Simulation summary

Calculations on a nanosheet of Sn2GeTe5Se with r2SCAN meta-GGA (remark: doubtful: it includes the strain energy of another functional's geometry) yield an energy of mixing from Sn2GeSe6 and Sn2GeTe6 as such sheets of 22.00 meV/atom.